the formation of the YH2⁺/NH2⁻ ion pair in electron collisions with free YH2(NH2) molecules was studied in CCSD(T)//ωB97X-D3(BJ) (remark: not checked against measurements), where its 0 K thermochemical limit for the reaction equals 9.89 eV.
the gas-phase dipolar dissociation e⁻ + CO → C⁺ + O⁻ + e⁻ was studied in B2GP-PLYP-D3(BJ)//ωB97X-D3(BJ) (remark: not checked against measurements), where its 0 K thermochemical limit for the reaction equals 20.89 eV.
the process CrO2F2(g) + e⁻ → CrOF2(g) + O⁺(g) + 2e⁻ was studied in r2SCAN-D4//ωB97X-D3(BJ) (remark: not checked against measurements; the double hybrid and the other functionals disagree), where its 0 K thermochemical limit for the reaction equals 18.47 eV.
the gas-phase dissociative electron attachment e⁻ + OEt → HCHO + CH3⁻ (parent molecule: ethoxyl radical) was studied in CCSD(T)//ωB97X-D3(BJ) (remark: not checked against measurements; a structure keeps a stray imaginary mode), where its 0 K thermochemical limit for the reaction equals 0.41 eV.
Within B2GP-PLYP-D3(BJ)//ωB97X-D3(BJ), the process ReO3H(g) + e⁻ → ReO3(g) + H⁺(g) + 2e⁻ (remark: not checked against measurements) is found to have a 0 K thermochemical limit for the reaction of 17.06 eV.
Within CCSD(T)//ωB97X-D3(BJ), the gas-phase dissociative ionization e⁻ + SiMeI3 → SiI3 + CH3⁺ + 2 e⁻ (remark: not checked against measurements) is found to have a 0 K thermochemical limit for the reaction of 13.42 eV.
the gas-phase ion-pair formation e⁻ + Si(vinyl)F → Si(vinyl)⁺ + F⁻ + e⁻ was studied in ωB97M-V//ωB97X-D3(BJ) (remark: not checked against measurements), where its 0 K thermochemical limit for the reaction equals 9.58 eV.
the SiHFI⁻ + H dissociation channel of electron attachment to an isolated SiH2FI molecule was studied in PBE0-D3(BJ)//ωB97X-D3(BJ) (remark: not checked against measurements), where its 0 K thermochemical limit for the reaction equals 1.40 eV.
Within r2SCAN-D4//ωB97X-D3(BJ), the gas-phase ion-pair formation e⁻ + AsH2(tBu) → AsH2⁻ + tBu⁺ + e⁻ (remark: not checked against measurements) is found to have a 0 K thermochemical limit for the reaction of 7.73 eV.
the Ir(NH2)⁻ + Cl dissociation channel of electron attachment to an isolated IrCl(NH2) molecule was studied in B2GP-PLYP-D3(BJ)//ωB97X-D3(BJ) (remark: not checked against measurements; a ground state's spin is unsure; spin-contaminated), where its 0 K thermochemical limit for the reaction equals 2.87 eV.
the reaction CH2FCH2F(g) + e⁻ → CH2FCH2⁺(g, rearranged) + F⁻(g) + e⁻ (parent molecule: 1,2-difluoroethane) was studied in ωB97M-V//ωB97X-D3(BJ) (remark: not checked against measurements), where its 0 K thermochemical limit for the reaction equals 9.05 eV.
the gas-phase dissociative ionization e⁻ + TaCl5(PH3) → TaCl5 + PH3⁺ + 2 e⁻ was studied in r2SCAN-D4//ωB97X-D3(BJ) (remark: not checked against measurements), where its 0 K thermochemical limit for the reaction equals 10.27 eV.
Within B2GP-PLYP-D3(BJ)//ωB97X-D3(BJ), ion-pair production in the gas phase (e + GeH2(AsH3) → AsH3⁺ + GeH2⁻ + e) (remark: not checked against measurements) is found to have a 0 K thermochemical limit for the reaction of 9.36 eV.
Within CCSD(T)//ωB97X-D3(BJ), the gas-phase dissociative ionization e⁻ + ZnMeEt → ZnEt⁺ + CH3 + 2 e⁻ (remark: not checked against measurements) is found to have a 0 K thermochemical limit for the reaction of 10.12 eV.
the gas-phase dissociative electron attachment e⁻ + AsH2Br → AsHBr⁻ + H was studied in CCSD(T)//ωB97X-D3(BJ) (remark: not checked against measurements), where its 0 K thermochemical limit for the reaction equals 1.30 eV.
the gas-phase dissociative electron attachment e⁻ + AlCl2(NCO) → AlCl(NCO)⁻ + Cl was studied in CCSD(T)//ωB97X-D3(BJ) (remark: not checked against measurements), where its 0 K thermochemical limit for the reaction equals 2.62 eV.
the TaFCl3⁻ + F dissociation channel of electron attachment to an isolated TaF2Cl3 molecule was studied in ωB97M-V//ωB97X-D3(BJ) (remark: not checked against measurements; spin-contaminated), where its 0 K thermochemical limit for the reaction equals 3.52 eV.
Within PBE0-D3(BJ)//ωB97X-D3(BJ), the gas-phase dissociative ionization e⁻ + SiH2F(NsBu2) → SiHF(NsBu2) + H⁺ + 2 e⁻ (remark: not checked against measurements) is found to have a 0 K thermochemical limit for the reaction of 17.45 eV.
the gas-phase dissociative ionization e⁻ + GaH2Ph → GaHPh + H⁺ + 2 e⁻ was studied in PBE0-D3(BJ)//ωB97X-D3(BJ) (remark: not checked against measurements), where its 0 K thermochemical limit for the reaction equals 16.96 eV.
the gas-phase dissociative ionization e⁻ + SiH3CH2SiH2Me → CH3SiH2CH2SiH2 + H⁺ + 2 e⁻ (parent molecule: 1,3-disilabutane) was studied in PBE0-D3(BJ)//ωB97X-D3(BJ) (remark: not checked against measurements), where its 0 K thermochemical limit for the reaction equals 17.32 eV.
the formation of the N2⁺/NH⁻ ion pair in electron collisions with free HN3 molecules (parent molecule: hydrazoic acid) was studied in ωB97M-V//ωB97X-D3(BJ) (remark: not checked against measurements; unsure, as CCSD(T) disagrees), where its 0 K thermochemical limit for the reaction equals 16.26 eV.
the reaction IrCl3Br(g) + e⁻ → IrCl3⁺(g) + Br⁻(g) + e⁻ was studied in B2GP-PLYP-D3(BJ)//ωB97X-D3(BJ) (remark: not checked against measurements; a ground state's spin is unsure), where its 0 K thermochemical limit for the reaction equals 7.86 eV.
Within r2SCAN-D4//ωB97X-D3(BJ), the HfH2Cl + H⁻ channel of DEA to gaseous HfH3Cl (remark: not checked against measurements) is found to have a 0 K thermochemical limit for the reaction of 2.57 eV.
Within PBE0-D3(BJ)//ωB97X-D3(BJ), the BI2⁻ + H dissociation channel of electron attachment to an isolated BHI2 molecule (remark: not checked against measurements) is found to have a 0 K thermochemical limit for the reaction of 2.41 eV.